| crystal | case | method | remark | log10 of the forward rate per second (at 125 °C) | log10 of the forward rate per second (at 400 °C) | log10 of the reverse rate per second (at 125 °C) | log10 of the reverse rate per second (at 400 °C) |
|---|---|---|---|---|---|---|---|
| intact In–O bond close to the interface between amorphous SiO2 and the amorphous InGaZnO4 beneath it (model 2) | 0.4 Å into the amorphous SiO2 from interface 1, total charge 0, reaction: among the atoms of In-O + HCl, a step that breaks In-O, In-O and In-O and forms In-O, In-O, In-Cl and Zn-O | r2SCAN+rVV10 + transition-state theory with a kT/h prefactor | one path at one site in one model; a more direct path may be much lower; an end point may not be fully relaxed; may include a change elsewhere in the stack; not checked against measurements | 5.7 | 8.9 | 6.3 | 9.3 |